* ZnGaInO4 [P2/m, No. 10], gallium interstitial (Ga_{i}), Ga and Zn ordered in rows, charge +2, spin 1/2, about Cs symmetry, nucleus: Ga with 4 O at 1.86 to 1.93 Å and 1 In at 2.47 Å, part of the defect, 2.47 Å from the atom with the most spin: HSE (remark: this charge is never the stable one) ⁶⁹Ga quadrupole coupling constant -19.1 MHz, EFG asymmetry (Vxx − Vyy)/Vzz 0.10, atomic spin population (Voronoi partitioning) 0.159 electrons, s-projected spin magnetization within the atom's PAW sphere 0.052 electrons, integrated p spin density inside the atomic PAW sphere 0.046 electrons, d-orbital spin population in the atom's PAW sphere 0.019 electrons
* wurtzite GaN [P63mc], vacancy of Ga next to a vacancy of N, charge -1, spin 1/2, about C1 symmetry, nucleus: Ga with 4 N at 1.93 to 1.95 Å, 1.93 Å from the atom with the most spin: DD-PBE0 on HSE06 geometries ⁶⁹Ga quadrupole coupling constant -9.80 MHz, atomic spin population (Voronoi partitioning) -0.002 electrons